DFT results

1. lone Cu adatom on the Ru-alloyed Mo(110) surface, with Ru in 25% of top-layer sites: r²SCAN+rVV10 (remark: this method missed its lab check on metal adatoms; the added element's arrangement is assumed) adsorption energy from the free atom (negative if bound) -3.811 eV